First-principles data

formula  space group  system  method  remark  result
wurtzite GaN  P63mc  Sc on Ga's site next to a vacancy of Ga, net spin 2 μB at charge -1 and 1 μB at charge -2  HISS + one-dimensional multiphonon theory with HSE06 coupling  from an extrapolated curve; other routes probably dominate; such values missed their lab check badly, and real capture can be far faster  hole capture cross section by direct multiphonon emission at 300 K for the defect in charge state -2 6.6e-21 cm²
4H-silicon carbide  -  boron at an interstitial site, M_tot = 0 μ_B at q = +3, M_tot = 1 μ_B at q = +2, metastable state at q = +2  HSE06 + one-dimensional multiphonon theory  one vibration describes it poorly; from an extrapolated curve; near or past the s-wave limit, so it only shows fast capture; such values missed their lab check badly, and real capture can be far faster  electron-capture cross section of the +3 charge state at 300 K, direct multiphonon process 3.2e-13 cm²; electron-capture cross section of the +3 charge state at 150 K, direct multiphonon process 5.8e-13 cm²; electron-capture cross section of the +3 charge state at 450 K, direct multiphonon process 2.4e-13 cm²; direct multiphonon electron capture coefficient at 300 K for the defect in charge state +3 6.3e-06 cm³/s; activation energy of the electron capture cross-section near 300 K, charge state +3 -0.02 eV
baddeleyite-type hafnium oxide  -  silver at the hafnium position, total magnetic moment 1 μB for q = -2 and 0 μB for q = -3  r2SCAN + one-dimensional multiphonon theory with HSE06 coupling  such values missed their lab check badly, and real capture can be far faster  electron-capture cross section of the -2 charge state at 300 K, direct multiphonon process 4.3e-23 cm²
β-silicon nitride  No. 176  magnesium-vacancy pair (Mg_Si–V_N), N site with 3 Si ligands, mean bond length 1.73 Å, net spin moment 1 μB when the charge is 0 and 0 μB when it is -1  DD-r2SCAN + one-dimensional multiphonon theory with HSE06 coupling  one charge is never the lowest (negative U); from an extrapolated curve; near or past the s-wave limit, so it only shows fast capture; such values missed their lab check badly, and real capture can be far faster  hole capture cross section by direct multiphonon emission at 300 K for the defect in charge state -1 1.1e-13 cm²